{"compound": "Al₂ZnAu₂", "space_group": "#59", "system": "(010) facet, t_film = 10.8 Å", "method": "DFT-r2SCAN", "average nearest-neighbor distance [Å]": 2.575, "height difference between the highest and lowest nuclei in the film [Å]": 8.851, "shortest nearest-neighbor distance [Å]": 2.529}
{"compound": "Zr6NbRh5", "space_group": "Immm", "system": "(001) surface, 20.6 Å film", "method": "DFT-r2SCAN", "average nearest-neighbor distance [Å]": 2.795, "height difference between the highest and lowest nuclei in the film [Å]": 18.60, "shortest nearest-neighbor distance [Å]": 2.652}
{"compound": "ordered MoS₁.₂Se₀.₈", "space_group": "#8", "system": "freestanding sheet, number of layers: 1", "method": "r2SCAN+D3(BJ)", "average nearest-neighbor distance [Å]": 2.430, "z_max − z_min of the atomic positions [Å]": 3.538, "lattice constant a [Å]": 3.225, "unit-cell parameter b [Å]": 27.88}
{"compound": "W₄Ti", "space_group": "#87", "system": "(110) facet, t_film = 14.9 Å", "method": "DFT-r2SCAN", "average nearest-neighbor distance [Å]": 2.656, "height difference between the highest and lowest nuclei in the film [Å]": 13.66, "shortest nearest-neighbor distance [Å]": 2.521}
{"compound": "SnWS₄", "space_group": "#12", "system": "freestanding sheet, 2-layer slab", "method": "r2SCAN+D3(BJ)", "average nearest-neighbor distance [Å]": 2.443, "z_max − z_min of the atomic positions [Å]": 9.064, "mean interlayer distance [Å]": 5.982}
{"compound": "Mo₂La₂C₃", "space_group": "#12", "system": "(010) facet, t_film = 5.1 Å", "method": "DFT-r2SCAN", "average nearest-neighbor distance [Å]": 2.146, "height difference between the highest and lowest nuclei in the film [Å]": 3.617, "shortest nearest-neighbor distance [Å]": 1.988}
{"compound": "GaAgOS", "space_group": "#14", "system": "(001) facet, t_film = 11.6 Å", "method": "DFT-PBEsol", "average nearest-neighbor distance [Å]": 2.055, "height difference between the highest and lowest nuclei in the film [Å]": 11.08, "shortest nearest-neighbor distance [Å]": 1.743}
{"compound": "Cr₃V₄", "space_group": "#8", "system": "(010) facet, t_film = 7.2 Å", "method": "DFT-r2SCAN", "average nearest-neighbor distance [Å]": 2.349, "height difference between the highest and lowest nuclei in the film [Å]": 5.761, "shortest nearest-neighbor distance [Å]": 2.199}
{"compound": "PdRu₄Ti₅", "space_group": "#123", "system": "(110) facet, t_film = 8.7 Å", "method": "DFT-r2SCAN", "average nearest-neighbor distance [Å]": 2.559, "height difference between the highest and lowest nuclei in the film [Å]": 6.731, "shortest nearest-neighbor distance [Å]": 2.430}
{"compound": "BiSbSeTe2", "space_group": "R3m", "system": "sheet, 1 layer", "method": "rev-vdW-DF2", "average nearest-neighbor distance [Å]": 2.993, "z_max − z_min of the atomic positions [Å]": 7.395, "lattice constant a [Å]": 4.255}
{"compound": "SnLa₂BaO₆", "space_group": "#14", "system": "(001) facet, t_film = 17.4 Å", "method": "DFT-HSE06", "average nearest-neighbor distance [Å]": 2.176, "height difference between the highest and lowest nuclei in the film [Å]": 17.07, "shortest nearest-neighbor distance [Å]": 2.013}
{"compound": "Cu5Sb", "system": "(010) film, about 8 Å thick, with As for the outermost Sb", "method": "DFT-PBEsol", "average nearest-neighbor distance [Å]": 2.466, "z_max − z_min of the atomic positions [Å]": 5.622, "shortest interatomic distance between a substituted site and the remainder of the film [Å]": 2.440}
{"compound": "thallium nickelate", "space_group": "#62", "system": "(001) facet, t_film = 7.8 Å", "method": "DFT-r2SCAN", "average nearest-neighbor distance [Å]": 1.955, "height difference between the highest and lowest nuclei in the film [Å]": 7.026, "shortest nearest-neighbor distance [Å]": 1.848}
{"compound": "VPt3S4Se4", "space_group": "Pm", "system": "sheet, 2 layers", "method": "HSE06+D3", "average nearest-neighbor distance [Å]": 2.394, "z_max − z_min of the atomic positions [Å]": 8.646, "mean interlayer distance [Å]": 5.529}
{"compound": "AgCo₃Nb₂", "space_group": "#40", "system": "(010) facet, t_film = 4.1 Å", "method": "DFT-r2SCAN", "average nearest-neighbor distance [Å]": 2.427, "height difference between the highest and lowest nuclei in the film [Å]": 2.608, "shortest nearest-neighbor distance [Å]": 2.312}
{"compound": "CuBiSF2", "space_group": "Cmcm", "system": "(110) surface, 11.0 Å film", "method": "DFT-HSE06", "average nearest-neighbor distance [Å]": 2.202, "height difference between the highest and lowest nuclei in the film [Å]": 9.992, "shortest nearest-neighbor distance [Å]": 2.163}
{"compound": "ordered HgSe₀.₅Te₀.₅", "space_group": "#31", "system": "(100) facet, t_film = 13.4 Å", "method": "DFT-r2SCAN", "average nearest-neighbor distance [Å]": 2.665, "height difference between the highest and lowest nuclei in the film [Å]": 12.04, "shortest nearest-neighbor distance [Å]": 2.601}
{"compound": "Hf3Au2CuAl3", "space_group": "P-62m", "system": "(10-10) surface, 17.5 Å film", "method": "DFT-r2SCAN", "average nearest-neighbor distance [Å]": 2.628, "height difference between the highest and lowest nuclei in the film [Å]": 15.91, "shortest nearest-neighbor distance [Å]": 2.525}
{"compound": "Zn₂Cd₃MgS₆", "space_group": "#157", "system": "(101̄0) facet, t_film = 12.0 Å", "method": "DFT-HSE06", "average nearest-neighbor distance [Å]": 2.380, "height difference between the highest and lowest nuclei in the film [Å]": 10.58, "shortest nearest-neighbor distance [Å]": 2.259}
{"compound": "Zn₂IrTa", "space_group": "#119", "system": "(100) facet, t_film = 10.4 Å", "method": "DFT-r2SCAN", "average nearest-neighbor distance [Å]": 2.604, "height difference between the highest and lowest nuclei in the film [Å]": 8.768, "shortest nearest-neighbor distance [Å]": 2.533}
{"compound": "RuSbP", "space_group": "#31", "system": "(010) facet, t_film = 11.1 Å", "method": "DFT-PBEsol", "average nearest-neighbor distance [Å]": 2.404, "height difference between the highest and lowest nuclei in the film [Å]": 10.17, "shortest nearest-neighbor distance [Å]": 2.253}
{"compound": "Pd₅S₂", "space_group": "#15", "system": "(001) facet, t_film = 13.4 Å", "method": "DFT-r2SCAN", "average nearest-neighbor distance [Å]": 2.312, "height difference between the highest and lowest nuclei in the film [Å]": 13.01, "shortest nearest-neighbor distance [Å]": 2.215}
{"compound": "Fe7Co", "space_group": "Fmmm", "system": "(110) surface, 5.9 Å film", "method": "DFT-PBEsol", "remark": "doubtful", "average nearest-neighbor distance [Å]": 2.386, "height difference between the highest and lowest nuclei in the film [Å]": 4.025, "shortest nearest-neighbor distance [Å]": 2.377}
{"compound": "InRuSc", "system": "(101̄0)-oriented slab, ~11 Å thick, indexed on the ordered crystal's axes, outermost In replaced by Ge", "method": "DFT-PBEsol", "average nearest-neighbor distance [Å]": 2.593, "z_max − z_min of the atomic positions [Å]": 9.021, "shortest interatomic distance between a substituted site and the remainder of the film [Å]": 2.417}
{"compound": "NbAgCs₂S₄", "space_group": "#70", "system": "(010) facet, t_film = 7.0 Å", "method": "DFT-HSE06", "average nearest-neighbor distance [Å]": 2.583, "height difference between the highest and lowest nuclei in the film [Å]": 5.354, "shortest nearest-neighbor distance [Å]": 2.262}
{"compound": "ordered Zr₀.₅Ti₀.₅N", "space_group": "#141", "system": "(001) facet, t_film = 8.8 Å", "method": "DFT-r2SCAN", "average nearest-neighbor distance [Å]": 2.137, "height difference between the highest and lowest nuclei in the film [Å]": 6.705, "shortest nearest-neighbor distance [Å]": 1.976}
{"compound": "CsNaPo", "space_group": "P4/nmm", "system": "(100) surface, 8.0 Å film", "method": "DFT-HSE06", "average nearest-neighbor distance [Å]": 3.356, "height difference between the highest and lowest nuclei in the film [Å]": 5.346, "shortest nearest-neighbor distance [Å]": 3.053}
{"compound": "CoPtGe", "system": "(010)-oriented slab, ~9 Å thick, indexed on the ordered crystal's axes, outermost Co replaced by Ru", "method": "DFT-PBEsol", "average nearest-neighbor distance [Å]": 2.411, "z_max − z_min of the atomic positions [Å]": 7.731, "shortest interatomic distance between a substituted site and the remainder of the film [Å]": 2.438}
{"compound": "cesium hexachloroselenate", "space_group": "#225", "system": "(110) facet, t_film = 7.3 Å", "method": "DFT-HSE06", "average nearest-neighbor distance [Å]": 2.651, "height difference between the highest and lowest nuclei in the film [Å]": 6.959, "shortest nearest-neighbor distance [Å]": 2.327}
{"compound": "YTlGeBr6", "system": "(11-20) film, about 14 Å thick (on the ordered crystal's own axes), with Cl for the outermost Br", "method": "DFT-PBEsol", "average nearest-neighbor distance [Å]": 2.684, "z_max − z_min of the atomic positions [Å]": 13.28, "shortest interatomic distance between a substituted site and the remainder of the film [Å]": 2.317}
{"compound": "Pd₃Ge", "space_group": "#62", "system": "(010) facet, t_film = 7.8 Å", "method": "DFT-r2SCAN", "average nearest-neighbor distance [Å]": 2.399, "height difference between the highest and lowest nuclei in the film [Å]": 6.721, "shortest nearest-neighbor distance [Å]": 2.379}
{"compound": "HfZr4Ag", "space_group": "P4/mmm", "system": "(110) surface, 4.4 Å film", "method": "DFT-r2SCAN", "average nearest-neighbor distance [Å]": 2.899, "height difference between the highest and lowest nuclei in the film [Å]": 2.112, "shortest nearest-neighbor distance [Å]": 2.849}